First-principles data

compound & theory & remark & rate per path of hopping in the easiest direction (25 °C) [s⁻¹] & rate per path of hopping in the easiest direction (100 °C) [s⁻¹] & rate per path of hopping in the easiest direction (250 °C) [s⁻¹] & rate per path of hopping in the easiest direction (400 °C) [s⁻¹] \\
\hline
single Cu adatom on Cu(111) with 3% in-plane biaxial compression & transition-state theory on RPBE with r2SCAN+rVV10's prefactor & not checked against measurements; only a scale, as the barrier is under 3 kT & 4.4e+11 & 5.9e+11 & 8.3e+11 & 1e+12 \\
single Ru adatom on a coherently strained Mo bilayer on a substrate of W(110) & transition-state theory on r2SCAN+rVV10 & not checked against measurements; the added element's arrangement is assumed & 0.73 & 230 & 160000 & 6e+06 \\
a single Ti adatom on Ru(0001) & transition-state theory on PBEsol with r2SCAN+rVV10's prefactor & the same calculation in r2SCAN+rVV10 missed its lab check on barriers & 1.1e+06 & 2.3e+07 & 7e+08 & 4.7e+09 \\
isolated Ir(ads) on biaxially strained Mo(110) (ε = −3%, compressive) & transition-state theory on RPBE with r2SCAN+rVV10's prefactor & not checked against measurements & 0.16 & 66 & 61000 & 2.7e+06 \\
a single Co adatom on Ta(110) under 3% of biaxial tension & transition-state theory on RPBE with r2SCAN+rVV10's prefactor & not checked against measurements; functionals disagree on its spin & 2000 & 140000 & 1.8e+07 & 2.6e+08 \\
isolated Al adatom on Al(111) biaxially stretched by 1.5% & transition-state theory on PBEsol with r2SCAN+rVV10's prefactor & not checked against measurements; only a scale, as the barrier is under 3 kT & 8.3e+11 & 1.1e+12 & 1.6e+12 & 1.9e+12 \\